DFT results

2×1-reconstructed Ge(001), otherwise H-terminated, reaction Ga(CH3)2* + H* → GaCH3* + CH4(g) (elimination from an adsorbed fragment; the group's CH3 leaves with the other site's H) at neighbouring atoms of two dimers in one row (Ge-Ga(CH3)2 and Ge-H), 2.56 nm² simulation cell / r2SCAN+rVV10 (remark: not checked against measurements) / overall reaction energy, products separated 0.14 eV / reaction energy with products still adsorbed 0.12 eV / E_des of the gaseous product 0.02 eV